With r2SCAN meta-GGA, we obtain for La5Co2Pd [I4/mcm, No. 140] a mean net atomic charge of La from Bader analysis of 0.90 e, a mean net atomic charge of Co from Bader analysis of -1.40 e and a mean net atomic charge of Pd from Bader analysis of -1.71 e.
Calculations on C4H3O2N2I [P21, No. 4] with r²SCAN+rVV10 yield a 44 component of the elastic stiffness tensor in Voigt notation of 7.5 GPa, a 55 component of the elastic stiffness tensor in Voigt notation of 3.7 GPa, a 66 component of the elastic stiffness tensor in Voigt notation of 20.1 GPa, a 15 component of the elastic stiffness tensor in Voigt notation of 0.1 GPa, a 25 component of the elastic stiffness tensor in Voigt notation of 1.6 GPa and a 35 component of the elastic stiffness tensor in Voigt notation of 0.7 GPa.
With r²SCAN+U, we obtain for BaCrWO6 [C2, No. 5] a chromium site moment of 1.72 μB and a tungsten site moment of 0.04 μB.
With r²SCAN+rVV10, we obtain for CaLaSb4 [Cmmm, No. 65] a V_zz(Ca) of -1.61 ×10²¹ V/m², a Ca-site field-gradient asymmetry parameter of 0.09, a Ca NQCC (absolute value) of 1.58 MHz, a frequency of the uppermost Ca NQR line of 0.339 MHz, a V_zz(La) of -7.56 ×10²¹ V/m² and a La-site field-gradient asymmetry parameter of 0.01.
Calculations on LaBiRu2O7 [Imma, No. 74] with r2SCAN meta-GGA yield a volume of 12.8 A^3/atom.
Calculations on Li2V6O15 [C2/m, No. 12] with r²SCAN+U yield a V 3d contribution to N(E_F) in states per eV per V atom of 0.36 and an O 2p contribution to N(E_F) in states per eV per O atom of 0.042.
With r²SCAN+U, we obtain for Cu2Fe3Nb(PO4)6 [P1, No. 1] a ΔE_f of -2.19 eV atom⁻¹.
Calculations on RbRhSe2 [R-3m, No. 166] with r2SCAN meta-GGA yield a volume of 24.1 A^3/atom.